First-principles data

Within WC, a La-for-Ti substitution in cubic TiC (1-in-16 replacement) (remark: doubtful: it includes the strain energy of another functional's geometry) is found to have an energy of substitution of 6.82 eV.